Compound; Case; Theory; Remark; ²H quadrupolar coupling constant (C_Q) [MHz]; η_Q
amorphous phase of In-Ga-Zn-O with 1:1:2 cation stoichiometry; "H atom (neighbours Zn at 1.62 Å (which has 3 O), Zn at 1.66 Å (3 O), In at 2.37 Å (4 O); nearest O at 2.86 and 2.90 Å) at an O vacancy holding one H (charge -1; as H on metal; the missing O was bonded to 1 In, 1 Ga and 2 Zn; nearest metals In at 2.0 Å, Zn at 2.0 Å, Zn at 2.1 Å, Ga at 2.2 Å and Zn at 3.4 Å)"; LAK on r2SCAN geometries; "such values missed their lab check, which had only other elements; a learned potential made the glass; metals trap two of the electrons, and in HSE06 such forms are almost never as stable as charge +1; the sign means little, as η is near 1"; 0.056; 0.97
amorphous In-Zn oxide (In:Zn = 1:2); "H atom (neighbours Zn at 1.61 Å (which has 3 O); nearest O at 2.52 and 2.79 Å; H at 1.54 Å) at two interstitial H from a split H2 (charge 0; as one H on metal and a hydroxyl; the metals nearest to either H are Zn at 1.6 Å, Zn at 2.4 Å, Zn at 2.4 Å, Zn at 2.5 Å and In at 2.6 Å)"; r2SCAN; "such values missed their lab check, which had only other elements; a learned potential made the glass"; 0.052; 0.26
amorphous In-Zn mixed oxide with a molar In-to-Zn ratio of 5:1; "H atom (neighbours In at 1.75 Å (which has 4 O), In at 2.37 Å (4 O); nearest O at 2.58 and 2.71 Å) at an O vacancy with one H 2.1 Å away (charge -1; as H on metal; the missing O was bonded to 3 In; the metals nearest to the vacant site are In at 1.7 Å, In at 1.8 Å, In at 2.2 Å, In at 3.6 Å and In at 3.9 Å)"; HSE06 on r2SCAN geometries; "such values missed their lab check, which had only other elements; a learned potential made the glass; the structure isn't a minimum in HSE06; metals trap two of the electrons, and in HSE06 such forms are almost never as stable as charge +1"; 0.050; 0.29
amorphous In-Zn mixed oxide with a molar In-to-Zn ratio of 2:1; "H atom (neighbours In at 1.86 Å (which has 5 O), Zn at 2.21 Å (4 O); nearest O at 2.61 and 2.83 Å) at an O vacancy holding two H (charge +2; as one H on metal and a hydroxyl; the missing O was bonded to 2 In and 2 Zn; nearest metals Zn at 2.2 Å, In at 2.2 Å, Zn at 2.3 Å, In at 2.6 Å and In at 2.9 Å)"; r2SCAN; "such values missed their lab check, which had only other elements; a learned potential made the glass; includes a lasting rearrangement of the glass"; 0.040; 0.04